Compound; Space group; Case; Theory; Remark; Result
cubic Al8SbAs7; F-43m; P replacing Al, ordered alloy, 16e site, first shell of 3 As and 1 Sb atoms, mean neighbour distance 2.49 Å; HSE; -; "trap level E_t − E_v (2+/+) 0.70 eV; trap depth E_c − E_t (2+/+) 0.96 eV; trap level E_t − E_v (+/0) 1.06 eV; trap depth E_c − E_t (+/0) 0.60 eV"
chromium at the coincidence-lattice interface of copper (111) with the nitrogen-terminated (111) face of TiN; -; substituting on the most compressed Cu site, one solute atom per 0.66 nm², matched at 4:3 surface cells, rotated by 30°, TiN strained by -2.4% and -2.4%; r²SCAN; "not checked against measurements; an idealized interface, with no sites tried inside the TiN; the two sides sheared, so it depends on the coverage"; E_seg relative to a substitutional site in bulk Cu (negative if bound) -0.09 eV
4H-SiC (P63mc) with Cd on 2.78% of the Si sites (1.3×10²¹ cm⁻³); -; periodic array of neutral dopants, site beside 4 C (hexagonal), at the undoped r2SCAN lattice, site symmetry 3m, no spin-orbit coupling; HSE06 on r2SCAN geometries; "not checked against measurements; another form is close in energy, and other methods may prefer it"; "total magnetic moment per dopant 2 Bohr magnetons; local magnetic moment of Cd 0.20 Bohr magnetons; magnetic moment on the ligands of Cd 0.74 Bohr magnetons"
substitutional Cu on an In site with added H near the amorphous HfO2/amorphous In2O3 interface; -; 3.2 Å from interface 1 on the amorphous In2O3 side; HISS; "one site in one model; includes a wider rearrangement of the stack; its depth differs with its charge; not checked against measurements"; reaction energy of passivation with H2 as the atomic reservoir, E_F at midgap of amorphous In2O3 (negative if exothermic) -2.73 eV